DFT results

| Compound | Symmetry | Case | Functional | Remark | Result |
|---|---|---|---|---|---|
| PbBrI(1 0 0) slab | Pnma | 8.7 Å thick film | GW (G0W0@r2SCAN) | - | calculated minimum direct band gap 4.239 eV |
| Rb2RhF6 | P-3m1 | (11-20) surface, 11.8 Å film | HSE06 hybrid DFT | - | E_vac − E_VBM 7.51 eV |
| La3CSb | P63/mmc | - | HSE06 hybrid DFT | - | density of states N(E) averaged over approximately E_F ± 0.4 eV 0.701 states/eV per atom |
| Sr-Rh-Ag compound Sr₅RhAg₂ | P1̄ | gold incorporated on the rhodium sublattice, on 1 of 4 sublattice sites | PET-OMAD-S (machine-learned potential) | - | ΔE_sub -1.23 eV |
| Y-Sc-Pd-Sn compound YScPd₄Sn₂ | R3̄m | (112̄0) surface, 11.6 Å thick film | r2SCAN+SOC | - | vacuum work function 3.73 eV |
| Ti4AuC2As | P-6m2 | (11-20) surface, 4.6 Å film | r2SCAN+SOC | - | calculated band gap 0.00 eV |
| Pt₃PdTe₈ (platinum palladium telluride) | C2/m | neutral palladium-on-tellurium antisite defect (site 3 of 3), periodic cell with 36 atoms | r2SCAN meta-GGA | doubtful: the cell, or its vacuum, may be too small for this result | density of states N(E) averaged over approximately E_F ± 0.4 eV 0.345 states/eV per atom |
| TiTa4NbC6 | Pmm2 | Mn substituting for Ti, 1 in 4 | r2SCAN meta-GGA | - | a 3.141 angstrom; lattice constant b 4.451 angstrom; cell length c 9.419 angstrom; average nearest-neighbor distance at the 6-coordinate dopant site 2.197 angstrom; per-atom volume change ΔV/V_0 -0.084 % |